Relaxed structures from a DFT study of one Ca atom on free-standing monolayer InSe with one Se vacancy in the upper face

They can include metastable forms and reference structures, such as a clean host or a free molecule. Learned potentials proposed many of the starting structures, and made any amorphous part.

A slab (CaIn32Se31), relaxed in r2SCAN+rVV10:
64
Lattice="16.0297 0 0 -8.0149 13.8821 0 0 0 19" pbc="T T F"
Se 11.958 0.016 6.389
Se -2.001 3.56 6.38
Se 5.99 10.348 6.385
Se -5.932 10.368 6.376
Se 7.93 13.832 6.386
Se 9.979 3.473 6.52
Se -3.995 6.948 6.49
Se 0.011 6.944 6.525
Se 7.996 6.906 6.519
Se -1.996 10.421 6.524
Se 1.991 10.405 6.482
Se 7.942 0.01 6.563
Se 1.952 3.396 6.629
Se 5.952 3.437 6.573
Se 3.978 6.874 6.562
Se -4.099 13.876 6.627
In 13.976 1.22 7.645
In 8.044 11.49 7.643
In 4.037 11.585 7.636
In 10.008 1.139 7.739
In 12.035 4.621 7.728
In 5.989 8.099 7.737
In 10.019 8.113 7.725
In -0.049 4.63 7.818
In 7.966 4.6 7.81
In -1.997 8.103 7.783
In 1.999 8.108 7.793
In -4.031 11.526 7.815
In 0.005 11.561 7.793
In 1.816 1.049 7.899
In 5.93 1.137 7.877
In 3.949 4.57 7.877
In 14.416 1.474 10.404
In 4.087 11.615 10.419
In 8.478 11.753 10.402
In 9.985 1.211 10.532
In 12.005 4.661 10.511
In 6.04 8.044 10.53
In 10.037 8.068 10.509
In 7.946 4.589 10.597
In 0.009 4.68 10.621
In -1.976 8.117 10.572
In 2.048 8.146 10.577
In -3.961 11.553 10.618
In 0.061 11.585 10.577
In 1.304 0.76 10.663
In 5.873 1.125 10.665
In 3.911 4.529 10.665
Se 12.246 0.102 11.662
Se 6.207 10.553 11.664
Se 1.887 3.303 11.831
Se 10.017 3.486 11.834
Se -3.998 6.949 11.813
Se 8.027 6.933 11.832
Se 2.147 10.497 11.817
Se -4.218 13.867 11.828
Se 8.026 0.018 11.85
Se 5.969 3.448 11.931
Se -2.064 3.623 11.888
Se 4.028 6.946 11.85
Se 0.05 7.012 11.87
Se -5.913 10.286 11.884
Se -1.921 10.424 11.87
Ca 6.737 13.143 12.624

A slab (CaIn32Se31), relaxed in r2SCAN+rVV10:
64
Lattice="16.0297 0 0 -8.0149 13.8821 0 0 0 19" pbc="T T F"
Se -3.851 13.838 6.129
Se 0.16 0.027 6.199
Se 2.034 3.604 6.205
Se 10.036 10.369 6.318
Se -1.963 3.42 6.408
Se 10.055 3.447 6.445
Se 6.056 3.489 6.37
Se -0.009 6.927 6.392
Se 8.03 6.948 6.412
Se 4.029 7.011 6.37
Se -1.993 10.381 6.366
Se 1.999 10.418 6.415
Se 5.999 10.464 6.379
Se 0.071 13.877 6.41
Se 12.091 0.011 6.488
Se 12.025 6.881 6.456
In 2.225 1.239 7.436
In -4.01 11.614 7.543
In 6.009 1.136 7.585
In 4.012 4.656 7.576
In 6.032 8.16 7.624
In 8.079 11.655 7.553
In 10.064 1.141 7.72
In 14.23 1.084 7.682
In 0.048 4.59 7.652
In 8.042 4.627 7.678
In 12.091 4.556 7.717
In -1.996 8.087 7.671
In 1.987 8.088 7.655
In 10.037 8.114 7.678
In -0.023 11.559 7.668
In 4.001 11.568 7.693
In 1.885 1.346 10.214
In 15.133 0.915 10.311
In -4.15 11.646 10.336
In 7.777 11.885 10.342
In 5.865 1.159 10.374
In 4.029 4.672 10.362
In 1.917 8.044 10.44
In 5.99 8.035 10.411
In -2.067 8.084 10.45
In 9.879 1.157 10.502
In 12.106 4.455 10.507
In 0.003 4.564 10.458
In 8.042 4.627 10.464
In 9.974 8.15 10.466
In 3.788 11.532 10.476
In -0.141 11.552 10.453
Se 3.79 0.072 11.601
Se 9.805 10.58 11.598
Se 14.143 3.133 11.662
Se 5.996 3.474 11.66
Se 2.095 3.55 11.697
Se -0.081 6.894 11.729
Se 11.979 6.872 11.697
Se 3.984 6.964 11.703
Se 7.986 6.957 11.746
Se -2.194 10.431 11.677
Se -0.174 13.877 11.712
Se 10.014 3.451 11.791
Se 1.826 10.332 11.751
Se 5.874 10.385 11.771
Se 3.739 13.768 11.869
Ca 6.055 12.918 12.871

A slab (CaIn32Se31), relaxed in r2SCAN+rVV10:
64
Lattice="16.0297 0 0 -8.0149 13.8821 0 0 0 19" pbc="T T F"
Ca 6.047 12.774 6.073
Se -3.94 13.87 7.222
Se 1.998 3.545 7.257
Se 10.028 10.359 7.286
Se 8.07 0.005 7.395
Se 10.069 3.439 7.413
Se 6.035 3.473 7.36
Se -0.009 6.932 7.392
Se 8.026 6.933 7.382
Se 12.033 6.875 7.419
Se 4.006 6.98 7.367
Se -2.006 10.408 7.361
Se 2.023 10.439 7.425
Se 14.074 3.381 7.489
Se 5.974 10.399 7.456
Se -7.893 13.819 7.457
Se 4.073 13.874 7.647
In 5.997 1.133 8.613
In 3.991 4.626 8.592
In -4.042 11.596 8.573
In 2.277 1.307 8.717
In 0.057 4.62 8.709
In 8.04 4.607 8.652
In 12.073 4.58 8.743
In 6.021 7.981 8.714
In -2.009 8.102 8.661
In 1.978 8.095 8.672
In 10.049 8.106 8.659
In -0.03 11.566 8.671
In 9.927 1.215 8.809
In 8.149 11.437 8.892
In 3.954 11.479 8.899
In 14.224 1.171 8.975
In 5.898 1.155 11.41
In 3.994 4.637 11.381
In 8.054 4.6 11.438
In -2.069 8.14 11.441
In -4.183 11.658 11.369
In 1.638 1.327 11.515
In 12.109 4.532 11.535
In -0.001 4.631 11.519
In 1.946 8.111 11.462
In 5.99 8.101 11.5
In 9.97 8.178 11.454
In -0.097 11.585 11.456
In 10.1 1.114 11.597
In 14.817 0.77 11.682
In 3.962 11.555 11.698
In 7.664 11.864 11.719
Se 3.8 0.087 12.619
Se 7.941 0.02 12.702
Se -1.913 3.312 12.734
Se 6.002 3.479 12.653
Se 3.965 6.933 12.681
Se 8.011 6.92 12.701
Se 11.98 6.94 12.691
Se -0.073 6.99 12.725
Se -2.168 10.484 12.657
Se 9.854 10.533 12.671
Se 12.175 0.03 12.751
Se 10.03 3.467 12.775
Se 2.064 3.624 12.802
Se 1.86 10.403 12.778
Se 5.882 10.267 12.927

A slab (CaIn32Se31), relaxed in r2SCAN+rVV10:
64
Lattice="16.0297 0 0 -8.0149 13.8821 0 0 0 19" pbc="T T F"
Se -0.002 0.465 5.897
Se -5.693 10.197 6.151
Se 5.692 10.199 6.155
Se -2.035 3.531 6.41
Se 2.031 3.532 6.41
Se 3.982 6.875 6.449
Se 8.013 6.889 6.423
Se 12.045 6.874 6.449
Se -0.001 6.959 6.393
Se -1.941 10.411 6.399
Se 1.939 10.412 6.399
Ca 8.016 11.656 6.406
Se -4.022 13.88 6.398
Se 4.018 13.88 6.399
Se 8.013 0 6.479
Se 6.005 3.451 6.454
Se 10.021 3.451 6.454
In 1.898 1.155 7.565
In 14.127 1.155 7.567
In 5.993 8.084 7.633
In 10.034 8.083 7.632
In -3.993 11.533 7.603
In 3.99 11.533 7.605
In 5.977 1.137 7.718
In 10.048 1.137 7.718
In 4.002 4.599 7.744
In 8.013 4.586 7.726
In 12.024 4.598 7.745
In -0.002 4.65 7.664
In -1.997 8.103 7.676
In 1.994 8.103 7.676
In -0.001 11.557 7.731
In 8.01 11.577 9.682
In 1.578 0.998 10.38
In 14.449 0.998 10.382
In -0.002 4.651 10.45
In 6.035 8.053 10.426
In 9.991 8.054 10.425
In -4.016 11.582 10.387
In 4.011 11.582 10.39
In 5.929 1.138 10.508
In 10.098 1.138 10.509
In 3.98 4.559 10.517
In 8.013 4.559 10.518
In 12.046 4.559 10.517
In -2.004 8.111 10.466
In 2 8.111 10.466
In -0.002 11.565 10.509
Se 6.179 10.527 11.506
Se 9.846 10.528 11.504
Se 3.768 0.003 11.634
Se 12.258 0.004 11.636
Se 1.93 3.345 11.682
Se 14.096 3.345 11.682
Se 4.015 6.941 11.731
Se 8.013 6.916 11.749
Se 12.011 6.941 11.731
Se 8.013 0.01 11.752
Se 5.993 3.435 11.813
Se 10.033 3.435 11.814
Se -0.002 6.956 11.759
Se -2.056 10.433 11.75
Se 2.05 10.432 11.752
In 8.013 12.331 13.103

A slab (CaIn32Se31), relaxed in r2SCAN+rVV10:
64
Lattice="16.0297 0 0 -8.0149 13.8821 0 0 0 19" pbc="T T F"
Ca 5.982 12.715 6.038
Se -1.993 3.484 7.414
Se 5.914 10.328 7.392
Se -5.98 10.401 7.39
Se 3.902 13.853 7.426
Se 7.959 0.014 7.505
Se 5.962 3.443 7.498
Se 10.003 3.466 7.466
Se -3.993 6.94 7.456
Se 0.006 6.916 7.488
Se 3.988 6.887 7.501
Se 8.004 6.929 7.464
Se -2.023 10.429 7.488
Se 1.983 10.404 7.47
Se 1.954 3.403 7.573
Se 7.912 13.806 7.582
Se -4.092 13.875 7.571
In 7.977 4.606 8.742
In 12.049 4.621 8.719
In -1.993 8.104 8.749
In 10.034 8.12 8.71
In 5.941 1.146 8.819
In 9.903 1.206 8.806
In -0.044 4.613 8.825
In 3.963 4.576 8.82
In 5.995 7.978 8.797
In 1.989 8.081 8.764
In -4.048 11.535 8.816
In 3.943 11.527 8.806
In -0.025 11.565 8.765
In 13.903 1.269 8.943
In 8.049 11.358 8.924
In 1.967 1.135 8.972
In 7.972 4.603 11.528
In 12.047 4.641 11.506
In -1.962 8.127 11.536
In 10.041 8.118 11.497
In 2.055 8.15 11.546
In 0.064 11.594 11.547
In 5.898 1.134 11.612
In 10.12 1.162 11.597
In 3.931 4.556 11.612
In 0.003 4.655 11.633
In 6.065 8.191 11.588
In -3.997 11.56 11.624
In 4.166 11.66 11.586
In 1.324 0.774 11.69
In 8.381 11.866 11.745
In 14.472 1.333 11.77
Se 3.834 0.012 12.799
Se 8.038 0.03 12.792
Se 12.23 0.102 12.779
Se 1.935 3.337 12.806
Se 10.022 3.502 12.78
Se 8.041 6.933 12.77
Se -3.987 6.958 12.751
Se 0.058 7.019 12.826
Se 4.045 6.96 12.79
Se -1.92 10.434 12.822
Se 2.124 10.488 12.787
Se 6.201 10.541 12.777
Se 5.994 3.464 12.851
Se -2.05 3.668 12.962
Se -5.875 10.276 12.954

A slab (CaIn32Se31), relaxed in r2SCAN+rVV10:
64
Lattice="16.0297 0 0 -8.0149 13.8821 0 0 0 19" pbc="T T F"
Se -1.994 3.657 6.632
Se -5.835 10.317 6.617
Se 1.866 10.336 6.715
Se 9.997 3.468 6.816
Se -3.994 6.942 6.812
Se 8 6.926 6.815
Se 1.94 3.406 6.935
Se 5.96 3.444 6.902
Se -0.003 6.936 6.856
Se 3.958 6.884 6.858
Se -2.01 10.412 6.852
Se -4.095 13.862 6.934
Se -0.075 13.873 6.863
Se 4.019 13.844 7.039
Se 5.977 10.449 7.051
Se 7.817 13.752 7.189
In 9.949 1.163 8.11
In 7.994 4.618 8.115
In 12.024 4.631 8.058
In 5.977 8.037 8.107
In -2.006 8.098 8.119
In 1.983 8.082 8.126
In 10.029 8.093 8.053
In 3.733 11.42 8.088
In -4.021 11.523 8.15
In -0.029 11.561 8.126
In 1.886 1.087 8.246
In 5.94 1.131 8.187
In 13.908 1.619 8.23
In -0.043 4.64 8.158
In 3.947 4.584 8.185
In 8.377 11.2 8.248
Ca 6.156 12.782 9.525
In 10.038 1.185 10.875
In 7.994 4.615 10.907
In 12.027 4.613 10.856
In -2.005 8.105 10.902
In 2.014 8.109 10.925
In 6.04 8.095 10.87
In 10.007 8.112 10.853
In 3.773 11.44 10.94
In 0.007 11.579 10.924
In 1.54 0.926 11.001
In 5.921 1.129 10.979
In 3.94 4.579 10.977
In 0 4.683 10.977
In -3.974 11.547 10.969
In 14.601 1.534 11.128
In 8.624 11.885 11.158
Se 12.266 0.026 11.802
Se 6.142 10.597 11.796
Se 12.005 6.932 12.109
Se 8.037 0.007 12.183
Se 1.93 3.393 12.222
Se 5.996 3.466 12.211
Se 10.029 3.478 12.167
Se 8.025 6.947 12.163
Se 0.014 7.002 12.209
Se 4.021 6.965 12.186
Se -1.955 10.407 12.206
Se -4.144 13.868 12.208
Se 1.925 10.374 12.337
Se -2.051 3.732 12.376
Se -5.803 10.235 12.383

A slab (CaIn32Se31), relaxed in r2SCAN+rVV10:
64
Lattice="16.0297 0 0 -8.0149 13.8821 0 0 0 19" pbc="T T F"
Se -7.859 13.766 6.597
Se -5.886 10.305 6.828
Se -3.88 13.788 6.829
Se 2.033 3.413 6.891
Se -3.956 6.903 6.902
Se 0.044 6.894 6.917
Se -1.901 10.327 6.936
Se 2.046 10.357 6.918
Se 6.053 10.378 6.894
Se 0.038 13.817 6.901
Se 12.11 0.007 7.023
Se 14.044 3.348 7.03
Se 6.021 3.423 6.971
Se 10.005 3.452 7.027
Se 4.054 6.888 7.009
Se 8.037 6.916 6.972
In 2.07 1.021 8.04
In 8.148 11.54 8.036
In -3.928 11.496 8.141
In 6.061 1.079 8.192
In 10.032 1.102 8.232
In 3.991 4.545 8.234
In 0.023 4.567 8.161
In 12.054 4.605 8.232
In -1.96 8.019 8.212
In 2.021 8.06 8.219
In 6.05 8.114 8.234
In 10.087 8.052 8.194
In 0.069 11.531 8.213
In 4.048 11.542 8.162
In 14.434 0.888 8.3
In 7.988 4.616 8.262
In 12.537 1.991 10.071
In 1.808 0.731 10.826
In 8.266 11.906 10.823
In -0.009 4.57 10.937
In -3.913 11.488 10.933
In 4.029 11.572 10.938
In 5.951 1.093 10.986
In 9.723 1.134 11.043
In 3.917 4.498 11.025
In 7.909 4.662 11.043
In 11.873 4.855 11.042
In -1.963 8.029 11.011
In 2.014 8.065 11.003
In 10.02 8.141 10.989
In 6.052 8.199 11.025
In 0.058 11.528 11.011
Ca 14.665 0.761 12.105
Se 1.853 3.125 12.144
Se 6.213 10.676 12.14
Se 11.933 0.009 12.21
Se 13.954 3.504 12.204
Se 4.038 6.896 12.234
Se -5.997 10.478 12.194
Se -4.081 13.798 12.192
Se 5.946 3.4 12.3
Se 9.933 3.494 12.28
Se 0.043 6.854 12.284
Se 8.018 6.994 12.301
Se -1.939 10.348 12.263
Se 2.079 10.378 12.284
Se -4.018 7.08 12.403
Se -0.149 13.782 12.403

A slab (CaIn32Se31), relaxed in r2SCAN+rVV10:
64
Lattice="16.0297 0 0 -8.0149 13.8821 0 0 0 19" pbc="T T F"
Se -7.738 13.762 6.536
Se -2.008 3.622 6.754
Se -5.87 10.322 6.812
Se 1.869 10.273 6.779
Se -3.842 13.82 6.849
Se 2.031 3.466 6.895
Se -0.005 6.925 6.911
Se 8.052 6.931 6.932
Se -1.95 10.343 6.922
Se 0.095 13.833 6.92
Se 10.055 3.449 6.999
Se 6.051 3.457 6.956
Se 4.028 6.933 6.954
Se 12.036 6.897 6.957
Se 6.054 10.509 7.251
Se 4.167 13.754 7.326
In 2.111 1.072 8.046
In 14.608 1.37 7.977
In 6.112 1.117 8.19
In 0.003 4.617 8.16
In 4.02 4.594 8.209
In 8.043 4.626 8.241
In -2.01 8.044 8.228
In 1.981 8.032 8.207
In 6.056 8.054 8.23
In 10.064 8.08 8.207
In 3.704 11.302 8.211
In -3.932 11.529 8.157
In 0.005 11.542 8.201
In 8.383 11.634 8.19
In 10.074 1.15 8.291
In 12.053 4.566 8.32
Ca 5.872 12.856 9.709
In 12.921 2.067 10.236
In 1.823 0.926 10.858
In -0.105 4.531 10.948
In 6.021 1.138 10.98
In 3.941 4.545 10.997
In 7.986 4.66 11.033
In 1.946 8.005 11.005
In -2.003 8.08 11.023
In 6.045 8.114 10.989
In 9.979 8.188 11
In -3.924 11.547 10.955
In -0.003 11.554 11.016
In 9.939 1.167 11.05
In 11.953 4.894 11.133
In 3.66 11.323 11.083
In 8.51 12.152 11.117
Se 6.159 10.666 11.847
Se 4.114 13.777 11.965
Se 1.887 3.259 12.144
Se 4.006 6.919 12.242
Se -4.041 13.872 12.174
Se 5.978 3.449 12.269
Se 9.988 3.513 12.313
Se 13.934 3.535 12.293
Se -0.024 6.837 12.266
Se 8.016 6.99 12.316
Se -1.976 10.4 12.29
Se -5.936 10.48 12.311
Se -0.038 13.836 12.344
Se -4.056 7.17 12.422
Se 1.826 10.235 12.464

A slab (CaIn32Se31), relaxed in r2SCAN+rVV10:
64
Lattice="16.0297 0 0 -8.0149 13.8821 0 0 0 19" pbc="T T F"
Se 3.766 13.728 6.626
Se -5.92 10.296 6.725
Se -3.984 13.804 6.707
Se 7.974 13.819 6.713
Se -0.023 6.923 6.8
Se -2.001 10.328 6.845
Se 1.912 10.303 6.767
Se 5.975 10.403 6.846
Se 2.011 3.436 6.9
Se 6.007 3.45 6.858
Se 10.012 3.447 6.885
Se 12.046 6.842 6.88
Se 4.008 6.91 6.92
Se 8.001 6.918 6.898
Se -0.063 13.846 6.874
Se 14.061 3.264 7.329
In 3.863 11.478 8.038
In 8.125 11.511 7.975
In 2.007 1.012 8.067
In 5.918 1.113 8.101
In 9.987 1.101 8.105
In 1.964 8.055 8.131
In 6.009 8.123 8.149
In 10.049 8.062 8.115
In -4.004 11.542 8.065
In -0.023 11.514 8.113
In 4.017 4.577 8.171
In 7.997 4.593 8.158
In 11.974 4.581 8.237
In 0.127 4.734 8.196
In -2.007 8.039 8.151
In 13.775 0.354 8.261
In -0.734 2.226 9.669
In 8.319 11.892 10.743
In 3.917 11.638 10.836
In 1.747 0.776 10.867
In 5.878 1.14 10.887
In 9.958 1.174 10.903
In 7.964 4.643 10.949
In -1.995 8.054 10.947
In 1.993 8.097 10.922
In 10.028 8.118 10.905
In 6.04 8.239 10.935
In 0.014 11.542 10.9
In -3.954 11.556 10.87
In 3.996 4.57 10.959
In 11.929 4.629 11.002
In 0.148 4.76 11.075
Ca 14.302 0.439 11.99
Se 14.042 3.371 12.026
Se 6.159 10.769 11.994
Se -5.989 10.445 12.141
Se -0.102 13.878 12.11
Se 2.009 3.249 12.153
Se 5.996 3.434 12.224
Se 4.032 6.968 12.162
Se 8.002 6.998 12.193
Se 12.012 6.954 12.246
Se -1.984 10.383 12.176
Se 2.02 10.383 12.187
Se -4.072 13.823 12.201
Se 9.939 3.456 12.254
Se 0.02 7.018 12.343
Se 3.647 13.744 12.374

A slab (CaIn32Se31), relaxed in r2SCAN+rVV10:
64
Lattice="16.0297 0 0 -8.0149 13.8821 0 0 0 19" pbc="T T F"
Se -7.612 13.614 5.898
Se -2.029 3.819 6.15
Se 3.662 13.676 6.15
Ca 14.1 1.078 6.394
Se 1.995 3.425 6.404
Se 9.974 3.461 6.425
Se 0.031 6.96 6.404
Se 1.971 10.321 6.404
Se 10.054 10.321 6.417
Se -1.989 10.368 6.398
Se 6.015 10.388 6.403
Se -3.942 13.843 6.419
Se 5.992 3.441 6.459
Se 4.007 6.905 6.484
Se 8 6.919 6.458
Se 11.976 6.96 6.453
Se -0.071 13.859 6.454
In 1.945 1.033 7.571
In 10 1.113 7.633
In -0.025 4.622 7.607
In 12.02 4.612 7.634
In 3.969 11.539 7.606
In 8.062 11.626 7.571
In 3.974 4.574 7.723
In 7.98 4.612 7.73
In -1.996 8.067 7.68
In 1.994 8.068 7.735
In 6.01 8.1 7.722
In 9.995 8.08 7.75
In -3.989 11.522 7.671
In 0 11.523 7.681
In 5.984 1.134 7.751
In 14.033 1.117 9.674
In 1.658 0.834 10.386
In 9.994 1.166 10.427
In 0.009 4.579 10.392
In 11.972 4.591 10.428
In 4.023 11.531 10.391
In 8.09 11.977 10.385
In 5.94 1.133 10.523
In 3.951 4.531 10.513
In 7.957 4.626 10.522
In -1.991 8.057 10.47
In 2.001 8.064 10.513
In 6.036 8.143 10.513
In 9.973 8.119 10.522
In -3.987 11.521 10.456
In 0.011 11.524 10.47
Se 12.209 0.054 11.505
Se 14.042 3.227 11.507
Se 1.888 3.229 11.641
Se 6.133 10.581 11.64
Se 12.018 6.896 11.735
Se 9.946 10.501 11.689
Se -4.151 13.847 11.69
Se 0.006 13.855 11.734
Se 5.972 3.439 11.818
Se 9.998 3.447 11.753
Se -0.007 6.852 11.755
Se 4.016 6.901 11.756
Se 7.992 6.938 11.818
Se -1.989 10.368 11.762
Se 2.047 10.409 11.754
In 14.684 0.735 13.102
